Simulation summary

Within LDA, the (100) surface of KSnBr3 (space group Cmcm) (8.6 Å film) is found to have an electron affinity (EA) of 3.2 eV.
The (0001) surface of hexagonal K3Bi (space group P63/mmc) (5.4 Å film) was studied in HISS+SOC, where its electron affinity (EA) equals 1.9 eV.
The (100) surface of Ca2SnO4 (space group Pbam) (14.3 Å film) was studied in LDA, where its electron affinity (EA) equals 4.1 eV.
Within BLYP, Pb$_2$CdSeTe$_2$ (11$\bar{2}$0) (space group P3m1) (thickness t = 8.7 Å) is found to have an electron affinity (EA) of 3.6 eV.
The (100) surface of Sr2AlGeAs (space group P21/m) (14.6 Å film) was studied in HISS, where its electron affinity (EA) equals 2.8 eV.
Within GGA-PBEsol, the (101) surface of MgGa2Te4 (space group I-42m) (21.4 Å film) is found to have an electron affinity (EA) of 4.4 eV.
A 2D sheet of ordered BiSbS$_{1.5}$Te$_{1.5}$ (space group P2/m) (3L) was studied in r²SCAN+D4, where its electron affinity (EA) equals 4.9 eV.
Within GGA-PBEsol, a (10-10) film of CaAuSb (about 8 Å thick, with Ag for the outermost Au) is found to have an electron affinity (EA) of 4.1 eV.